Calculated properties

formula, symmetry, system, method, remark, result
TbCuS2(102) slab, P2_1/c, Cu termination above Tb, DFT (r2SCAN), 4f levels left out, directionally averaged tensile surface stress 0.4 N/m
BaPd(PO4)2, C2/m, "substitutional N on the O site (N_O), Wyckoff position 8j (0.01, 0.26, 0.31), chemical potentials set by the decomposition products", r2SCAN with HSE06 band edges, -, formation energy (EF = Eg/2) 5.01 eV
β-silver aluminate, -, Ag vacancy (V_Ag), r2SCAN with HSE06 band edges, further charges may be stable, "zero-phonon line (ZPL) for electron capture at q = 0 1.19 eV; Franck–Condon shift for electron capture at charge 0 1.03 eV; ⟨ħω⟩ (e⁻ capture, initial q = 0) 53 meV; lower bound on the Huang–Rhys factor S for electron capture in charge state 0 19.3; classical barrier for nonradiative electron capture in the 0 charge state 0.01 eV"
SrCu2GeS4, P3_221, "S vacancy (V_S), 6c site (0.04, 0.53, 0.95), most favorable growth conditions for this defect", r2SCAN with HSE06 band edges, further charges may be stable, formation energy (EF = Eg/2) 1.24 eV
Sc4PdAg3, P4/mmm, "neutral Ag vacancy (V_Ag), Wyck. 2h, x/a = 0.5, y/b = 0.5, z/c = 0.25, Ag-rich chemical potentials", DFT (r2SCAN), -, ΔEf 1.4 eV
La8Cu3O16, P1, "(01-1) surface, ending in La over O and O, from the bulk band edges", DFT (r2SCAN), -, ionization potential (IP) 3.4 eV
ScMnGe, P-62m, isolated As solute atom, DFT (r2SCAN), it replaces Ge; with a chemical potential of -1.44 eV for the replaced atom, heat of solution ΔH_sol from the pure element -2.15 eV
magnesium silicon phosphide(110) slab, Pna2_1, "MgP termination above Mg, from the bulk band edges", hybrid DFT (HSE06), -, ionization potential (IP) 5.7 eV
Ba6Mg7F26(011) slab, Immm, "Ba (out of BaF2) termination above 2 F and, on the other side, 2 F (out of BaF2) termination above 2 Mg", DFT (r2SCAN), -, average surface energy of the two slab faces 0.69 J m⁻²; offset of occupied surface levels above the VB edge 0.33 eV; tensile surface stress averaged over both faces and all in-plane directions 0.1 N/m
pyrite-type ruthenium ditelluride, -, Te vacancy (V_Te), r2SCAN with HSE06 band edges, -, emission bandwidth at 300 K for hole capture by a center of charge +1 0.23 eV
Zn2MoO4(TeO3), P2_1, "substitutional N on the O site (N_O), position 2a, x/a = 0.5, y/b = 0.11, z/c = 0.73", DD-RSH-CAM, -, (2+/3+) thermodynamic transition level above the valence band edge 1.87 eV; (2+/3+) thermodynamic transition level below the conduction band edge 4.30 eV; acceptor ionization energy (1−/0) 2.63 eV; (1−/0) thermodynamic transition level below the conduction band edge 3.54 eV
Hf3Si(100) slab, Pm-3m, 2 Hf termination above HfSi, DFT (r2SCAN), -, work function 4.5 eV